Relaxed structures from a DFT study of the aqueous cleavage of the Si-O bond of Si(CH3)(OH)2-OSiH3 (a cluster model of a low-k organosilicate) by HF2⁻; 1 further explicit water

They can include metastable forms and fragments. Learned potentials proposed many of the starting structures.

The reactants' complex (1 C, 2 F, 11 H, 4 O and 2 Si atoms, charge -1, singlet), relaxed in B3LYP-D4 in a continuum of water:
20
pbc="F F F"
C 1.583 1.688 2.02
Si 0.584 0.467 1.068
O -0.49 -0.239 2.088
O 1.608 -0.62 0.383
O -0.283 1.198 -0.129
Si -0.505 1.429 -1.738
F -2.031 -2.465 -0.947
F -2.558 -1.448 1.028
O 0.556 -2.256 -1.485
H 2.129 1.193 2.839
H 2.319 2.183 1.367
H 0.934 2.462 2.46
H -2.298 -1.962 0.03
H 1.241 -1.239 -0.304
H -0.766 2.868 -1.979
H 0.7 1.014 -2.498
H -1.67 0.638 -2.203
H -1.276 -0.704 1.7
H -0.418 -2.331 -1.325
H 0.64 -1.876 -2.373

The products' complex (1 C, 2 F, 11 H, 4 O and 2 Si atoms, charge -1, singlet), relaxed in B3LYP-D4 in a continuum of water:
20
pbc="F F F"
C 0.193 -2.441 1.424
Si -0.358 -1.675 -0.153
O -1.693 -0.766 0.068
O 0.848 -0.879 -0.897
O 1.067 2.703 -0.079
Si 1.34 1.925 1.346
F -0.787 -2.903 -1.148
F 0.431 1.304 -2.111
O -2.122 1.184 -1.719
H 0.497 -1.664 2.141
H -0.619 -3.034 1.876
H 1.052 -3.109 1.251
H -1.921 -0.057 -0.597
H 0.683 -0.036 -1.426
H 1.585 2.978 2.362
H 0.174 1.107 1.767
H 2.53 1.037 1.279
H 0.825 2.166 -0.894
H -2.563 0.871 -2.523
H -1.16 1.29 -1.966

An intermediate (1 C, 2 F, 11 H, 4 O and 2 Si atoms, charge -1, singlet), relaxed in B3LYP-D4 in a continuum of water:
20
pbc="F F F"
C 1.734 0.771 1.075
Si 0.95 0.352 -0.573
O 0.661 -1.271 -0.976
O 0.449 1.566 -1.63
O -0.739 0.401 0.146
Si -2.129 0.855 -0.622
F 2.494 0.26 -1.415
F -1.094 -0.62 2.294
O -0.69 -2.978 0.723
H 1.594 -0.065 1.78
H 2.813 0.968 0.994
H 1.247 1.651 1.523
H 1.415 -1.68 -1.426
H 1.108 1.779 -2.305
H -2.239 0.258 -1.975
H -2.263 2.328 -0.726
H -3.256 0.351 0.206
H -0.923 -0.167 1.386
H -0.925 -2.357 1.435
H -0.207 -2.403 0.084
